r2SCAN+rVV10 predicts that C$_8$H$_{36}$N$_4$O$_{16}$P$_4$ [P$\bar{1}$, no. 2] has a closest H–O contact distance of 0.97 angstrom, a closest H–N contact distance of 1.04 angstrom, a closest C–H contact distance of 1.09 angstrom, a closest C–N contact distance of 1.49 angstrom and a closest P–O contact distance of 1.50 angstrom.